First-principles data

Task: estimate the PBEsol+SOC result for the (110) CsMoO₃ surface [No. 11] (8.0 Å film) (remark: doubtful: it includes the strain energy of another functional's geometry).
Answer: surface formation energy 0.3 J/m^2

Task: estimate the rev-vdW-DF2 result for WReO₆ [No. 38].
Answer: density of states N(E) averaged over approximately EF ± 0.2 eV 0.327 states/eV per atom

Q: What does r²SCAN give for the (101) Ru₂Al₃ surface [No. 139] (12.0 Å film)?
A: The surface formation energy is 2.7 J/m^2.

Q: What does PBEsol+DMFT give for a neutral vacancy on the vanadium sublattice in NbVFe₂ [No. 123] (32-atom cell)?
A: The highest long-lived on-site d-electron moment in the paramagnetic (PM) phase is 0.832 μB and the largest instantaneous d-shell moment m_inst is 1.966 μB.

Q: What does HSE06 give for a (101̄1)-oriented film of CoNi₂Al₂ (about 9 Å thick (on the ordered crystal's own axes), with Cu for the outermost Al)?
A: The total magnetic moment per atom is 0.5 μ_B/atom.

Q: What does HSE06 give for a neutral vacancy on the germanium sublattice (next to 3 Si and 1 Sn) in Sn₂Si₂CGe₃ [No. 35] (32-atom cell, from the pure elements) (remark: doubtful: it includes the strain energy of another functional's geometry)?
A: The formation energy is 3.2 eV.

Q: What does r²SCAN give for aluminum-site iridium in copper aluminate [No. 227] (25% Ir) (remark: doubtful: the cells may differ in a second way, such as a distortion that only some of them made, so their differences needn't come from the stated change)?
A: The density of states N(E) averaged over approximately EF ± 0.4 eV is 0.347 states/eV per atom.

Task: estimate the HSE06 result for niobium-site tantalum in Nb₂In [No. 139] (1 in 18).
Answer: ΔE_sub 0.1 eV

Task: estimate the PBEsol result for a neutral vacancy on the lanthanum sublattice in CaLa₂Pt₂ [No. 127] (30-atom cell, from the pure elements).
Answer: formation energy 2.7 eV

Q: What does r²SCAN give for the (010) CuSnSbSe₃ surface [No. 11] (10.0 Å film)?
A: The ionisation energy is 4.9 eV.

Q: What does PBEsol give for titanium-site hafnium in ZrTiPd [No. 107] (1 in 9)?
A: The ΔE_sub is -0.1 eV.

Q: What does HSE06 give for the (110) full-Heusler Rh₂NiSn surface (4.3 Å film) (remark: doubtful)?
A: The E_vac − EF is 4.5 eV.

Q: What does optB86b-vdW give for Pd substituting for Hf in rock-salt HfN [Fm-3m] (1 in 16) (remark: doubtful: it includes the strain energy of another functional's geometry)?
A: The ΔE_sub is 4.3 eV.

Task: estimate the PBEsol result for gallium-site cadmium in SrPtGa [No. 194] (1 in 8).
Answer: ΔE_sub 0.7 eV

Task: estimate the optB86b-vdW result for a neutral hafnium antisite on the iridium site in Hf₃Ir₂Au₃ [No. 189] (24-atom cell, from the pure elements) (remark: doubtful: it includes the strain energy of another functional's geometry).
Answer: formation energy 3.2 eV

Task: estimate the HSE06 result for fluorine-site chlorine in HfVF₆ [No. 225] (16.7% Cl).
Answer: average distance from the dopant site to its 2 nearest neighbors 2.472 Å and change in cell volume per atom 2.774 %

Task: estimate the v2-sregTM result for ScVAu4 [P4/mmm].
Answer: density of states N(E) averaged over approximately EF ± 0.4 eV 0.507 states/eV per atom, spin polarisation of the electronic states near the Fermi level 35.19 % and highest spin magnetic moment among all atomic sites 1.775 μB

Q: What does HSE06 give for nitrogen-site phosphorus in Mg₂SnSiN₄ [No. 121] (25% P)?
A: The calculated largest energy gap near the Fermi level is 1.035 eV and the calculated energy of the lowest unoccupied state relative to the highest occupied state is 1.035 eV.

Q: What does r²SCAN give for a sheet of HfSnSSe3?
A: The conduction band minimum below the vacuum level is 5.5 eV.

Q: What does LDA give for the (010) surface of Be2ZnSe3 [Cc] (5.6 Å film)?
A: The conduction band minimum below the vacuum level is 3.9 eV.

Q: What does r²SCAN give for a neutral vacancy on the titanium sublattice (next to 2 Ag, 7 Al, 3 Cu and 4 Ti) in Ti₄AgCu₃Al₄ [No. 38] (36-atom cell, from the pure elements)?
A: The formation energy is 2.8 eV.

Q: What does MGGAC give for the (11-20) surface of Ca2AuO2Br [R-3m] (9.4 Å film)?
A: The ionisation energy is 4.5 eV.

Q: What does LDA give for FeNi₂W [No. 123]?
A: The density of states N(E) averaged over approximately EF ± 0.4 eV is 0.764 states/eV per atom.

Q: What does r²SCAN give for LuTlS₂ [No. 166]?
A: The V/N is 25 Å^3/atom.

Q: What does HSE06 give for Hf3TiN [Amm2] (remark: doubtful: it includes the strain energy of another functional's geometry)?
A: The energy of mixing ΔE_mix (reference states: Ti₄N and Hf₄N, both in space group Cmmm) is 35.43 meV per atom.

Task: estimate the SOGGA result for Zr₇C₂N₅ [No. 2].
Answer: density of states N(E) averaged over approximately EF ± 0.4 eV 0.297 states/eV per atom

Q: What does PBEsol+D3(BJ) give for Cd substituting for Zn (next to 2 Br and 2 Cl) in Zn2Cl3Br [Pmm2] (1 in 8)?
A: The calculated largest energy gap near the Fermi level is 2.815 eV and the calculated energy of the lowest unoccupied state relative to the highest occupied state is 2.815 eV.

Q: What does r²SCAN give for a neutral P vacancy (site 1 of 7) in InGa4Al2P7 [R3m] (42-atom cell, from the pure elements)?
A: The formation energy is 3.6 eV.

Task: estimate the LDA result for oxygen-site bromine (4-fold site) in BaSiP₂O₈ [No. 12] (1 in 24) (remark: doubtful: it includes the strain energy of another functional's geometry).
Answer: ΔE_sub 5.3 eV

Q: What does SG4 give for the (101) Li₂CuSn₂ surface [No. 141] (8.6 Å film)?
A: The density of states N(E) averaged over approximately EF ± 0.2 eV is 0.338 states/eV per atom.

Task: estimate the PET-OMat-S (machine-learned potential) result for the (001) surface of IrCo [I41/amd] (5.6 Å film).
Answer: surface formation energy 2.9 J/m^2

Task: estimate the LDA result for rhodium-site palladium (site 4 of 4) in Ru₂Rh [No. 156] (8.33% Pd).
Answer: density of states N(E) averaged over approximately EF ± 0.4 eV 0.981 states/eV per atom